DFT results

Q: What does RPBE give for CoSi (cobalt monosilicide) (Fm$\bar{3}$m)?
A: The average DOS within approximately ±0.2 eV of the Fermi level is 0.756 states/eV per atom and the average electron speed at the Fermi level is 4.284 10⁵ m/s.

Q: What does r²SCAN give for VO$_2$ (vanadium dioxide) (I4$_1$/amd)?
A: The average DOS within approximately ±0.2 eV of the Fermi level is 0.377 states/eV per atom, the spin polarisation in the vicinity of the Fermi level is 100 %, the max. atomic spin moment m$_s$ is 0.896 Bohr magnetons and the total energy with respect to the I4/mmm structure is -58.06 meV/atom.

Task: estimate the PBE result for NaLiMn$_2$Te$_4$ (Pm) (remark: doubtful: the average over energy may be far from the value at the Fermi level itself, and can even change the other way).
Answer: average DOS within approximately ±0.2 eV of the Fermi level 0.445 states/eV per atom

Task: estimate the r²SCAN result for PtAl$_2$ (platinum dialuminide) (P4/mmm).
Answer: average DOS within approximately ±0.2 eV of the Fermi level 0.395 states/eV per atom and average electron speed at the Fermi level 8.516 10⁵ m/s

Q: What does PBEsol give for Au (gold)?
A: The average DOS within approximately ±0.2 eV of the Fermi level is 0.296 states/eV per atom and the average electron speed at the Fermi level is 13.10 10⁵ m/s.

Task: estimate the PBE result for In2NTe (R-3m).
Answer: average DOS within approximately ±0.2 eV of the Fermi level 0.397 states/eV per atom and average electron speed at the Fermi level 6.891 10⁵ m/s

Task: estimate the optB88-vdW result for SnPt$_2$Te$_6$ (P$\bar{3}$m1) (-1.6% uniaxial strain along [0001]).
Answer: average DOS within approximately ±0.2 eV of the Fermi level 0.479 states/eV per atom, total energy per atom referenced to zero strain 0.776 meV/atom and axial stress under uniaxial loading (tensile positive) -0.554 GPa

Task: estimate the r²SCAN result for BaSrFeBiSe$_6$ (F$\bar{4}$3m).
Answer: average DOS within approximately ±0.2 eV of the Fermi level 0.542 states/eV per atom, spin polarisation in the vicinity of the Fermi level 30.01 % and max. atomic spin moment m$_s$ 3.268 Bohr magnetons